Calculations on one impact of a neutral 25 eV F atom on bare Cu(111) (incident along the normal, aimed at a point 0.1 Å from the highest Cu atom, on a line that passes 0.10 Å from Cu at the top and 1.36 Å from Cu 2.1 Å below the top, slab at 0 K) with r²SCAN molecular dynamics (remark: not checked against measurements; the pseudopotentials make the closest collision's repulsion too low; one trajectory, not a mean) yield an E_kin(reflected F) of 6.50 eV, a scattered F energy normalized to its incident energy of 26.0 %, an exit angle of the scattered F from the surface normal of 21 deg and a scattering angle of reflected F relative to the incident direction of 159 deg. Calculations on one impact of a neutral 5 eV F atom on monoclinic-phase HfO2(-111) without adsorbates (incident along the normal, aimed at a point 0.1 Å from the highest Hf atom, on a line that passes 1.69 Å from O at the top and 0.10 Å from Hf 0.9 Å below the top, slab at 0 K) with r²SCAN molecular dynamics (remark: not checked against measurements; the total energy wasn't well conserved; one trajectory, not a mean) yield an E_kin(reflected F) of 1.42 eV and a scattered F energy normalized to its incident energy of 28.4 %.